Calculated properties

Formula & Space group & System & Functional & Computed band gap E$_{g}$ [eV] \\
\hline
cubic Th$_{3}$Y & Pm-3m & - & r2SCAN & 0.00 \\
cubic Cd$_{4}$O$_{8}$SiSn & F-43m & - & PBE+D3(BJ) & 0.64 \\
BaPbSr2Sn4O12 & I4/mmm & - & HSE06@PBE & 3.00 \\
orthorhombic MoSi$_{6}$W$_{2}$ (001) surface & C222 & 19.9 Å film & LDA & 0.00 \\
gamma-caesium lead iodide (010) surface & - & 9.8 Å film & PBE & 2.79 \\
tetragonal Mg$_{2}$O$_{3}$Zn (001) surface & I4/mmm & 12.7 Å film & PBE0@PBE & 4.78 \\
thortveitite-type magnesium pyroarsenate & - & - & PBE & 3.05 \\
rhombohedral GaInS$_{2}$ & R3m & - & GW (G0W0 from PBE) & 1.68 \\
InGaAl6B4As12 & P1 & - & PBE & 0.46 \\
orthorhombic GeSc$_{2}$Se$_{2}$Te$_{2}$ & Imm2 & - & r2SCAN & 0.67 \\
trigonal InN$_{3}$Sc$_{2}$ (10-10) surface & P-3m1 & 8.4 Å film & r2SCAN & 0.42 \\
HfS$_{2}$SeTeZr & - & atomically thin sheet & HSE06 & 0.67 \\